Calculated properties

formula	system	method	remark	result
two-atom system of uncharged He and V in free space	lowest-energy state found, with respect to the isolated atoms	scalar-relativistic MP2	not checked against measurements; less sure, as one determinant describes the pair poorly	potential energy of interaction with the atoms 0.07 Å apart 5907.6 eV
system of two uncharged He atoms in free space	lowest-energy state found, with respect to the isolated atoms	scalar-relativistic PBE0	the same calculation in r2SCAN missed its lab check on noble gases' repulsion below 80 eV	potential energy of interaction with the atoms 0.25 Å apart 88.04 eV; potential energy of interaction with the atoms 0.3 Å apart 65.09 eV; potential energy of interaction with the atoms 0.35 Å apart 50.76 eV; potential energy of interaction with the atoms 0.4 Å apart 40.52 eV; potential energy of interaction with the atoms 0.45 Å apart 32.89 eV; potential energy of interaction with the atoms 0.5 Å apart 27.02 eV
system of two uncharged Mo atoms in free space	lowest-energy state found, with respect to the isolated atoms	scalar-relativistic MP2	not checked against measurements; less sure, as one determinant describes the pair poorly; far from CCSD(T), as second order isn't enough	potential energy of interaction with the atoms 1.4 Å apart 13.66 eV; potential energy of interaction with the atoms 1.5 Å apart 3.257 eV; potential energy of interaction with the atoms 1.6 Å apart -3.754 eV; potential energy of interaction with the atoms 1.8 Å apart -9.808 eV
two-atom system of uncharged Mn and Se in free space	lowest-energy state found, with respect to the isolated atoms	scalar-relativistic CCSD(T)	not checked against measurements	potential energy of interaction with the atoms 1.6 Å apart 5.072 eV; potential energy of interaction with the atoms 1.8 Å apart 0.059 eV; potential energy of interaction with the atoms 2 Å apart -1.811 eV
system of two uncharged Br atoms in free space	lowest-energy state found, with respect to the isolated atoms	scalar-relativistic PBE0	not checked against measurements	potential energy of interaction with the atoms 2.2 Å apart -2.198 eV
two-atom system of uncharged Mo and Pd in free space	lowest-energy state found, with respect to the isolated atoms	scalar-relativistic CCSD(T)	not checked against measurements	potential energy of interaction with the atoms 0.45 Å apart 3812.6 eV; potential energy of interaction with the atoms 0.5 Å apart 2786.8 eV; potential energy of interaction with the atoms 0.6 Å apart 1592.7 eV; potential energy of interaction with the atoms 0.7 Å apart 940.3 eV; potential energy of interaction with the atoms 0.8 Å apart 547.9 eV; potential energy of interaction with the atoms 0.9 Å apart 322.1 eV
two-atom system of uncharged Sc and La in free space	lowest-energy state found, with respect to the isolated atoms	scalar-relativistic CCSD(T)	not checked against measurements; less sure, as one determinant describes the pair poorly	potential energy of interaction with the atoms 1.3 Å apart 52.80 eV; potential energy of interaction with the atoms 1.5 Å apart 24.21 eV
two-atom system of uncharged K and Y in free space	lowest-energy state found, with respect to the isolated atoms	scalar-relativistic LDA	not checked against measurements	potential energy of interaction with the atoms 2 Å apart 3.309 eV; potential energy of interaction with the atoms 2.2 Å apart 1.473 eV; potential energy of interaction with the atoms 2.4 Å apart 0.570 eV; potential energy of interaction with the atoms 2.6 Å apart 0.081 eV; potential energy of interaction with the atoms 2.8 Å apart -0.203 eV; potential energy of interaction with the atoms 3 Å apart -0.354 eV